DFT results

BaPdSn3 [I4mm, No. 107] / isotropic Eliashberg theory in PBEsol / isotropic Eliashberg Tc: 0.0 K
Ca3Zn [Cmcm] / DFT (r2SCAN) / volume: 34.4 A^3/atom
K2O12P4Pb [I-4, No. 82] / DFT (r2SCAN) / mass density: 3.53 g/cm^3 / decomposition energy ΔEd (compound minus competing phases): -10 meV atom⁻¹ / cohesive energy of the solid: 5.08 eV atom⁻¹; vs measured: density 3.524 g/cm³ (tetragonal, X-ray diffraction)
B2Pa [P6/mmm, No. 191] / DFT (r2SCAN) / total magnetic moment per atom: 0.00 μB/atom
Sc4BI5 [C2/m] / r2SCAN+rVV10 / total magnetic moment per atom: 0.03 μB/atom
BaO6PbZr2 [R3, No. 146] / DFT (r2SCAN) / mass density: 7.01 g/cm^3 / decomposition energy ΔEd (compound minus competing phases): 23 meV atom⁻¹ / cohesive energy of the solid: 6.48 eV atom⁻¹
K2TeI6 [P21/c] / r2SCAN+rVV10 / volume: 41.1 A^3/atom
ScMoO4 [C2/m] / r2SCAN, of the electrons alone, at long wavelengths / optical index n: 2.544 / birefringence Δn: 0.651
LiO3RbSi [Cc, No. 9] / DFT (r2SCAN) / dh: 7.5 pC/N / maximum shear-mode piezoelectric charge coefficient: 21.6 pC/N / maximum thickness-shear electromechanical coupling coefficient k²: 5.4 %
BaGa2H2 [P-3m1, No. 164] / r2SCAN+rVV10 / mass density: 5.39 g/cm^3 / decomposition energy ΔEd (compound minus competing phases): -95 meV atom⁻¹ / cohesive energy of the solid: 3.17 eV atom⁻¹ / density of states at the Fermi energy: 0.04 per eV per atom
BiInLi2S4 [P2/c, No. 13] / HSE06 with spin-orbit coupling / calculated bandgap energy: 1.27 eV
FHLi2 [P-3m1, No. 164] / DFT (r2SCAN) / total magnetic moment per atom: 0.00 μB/atom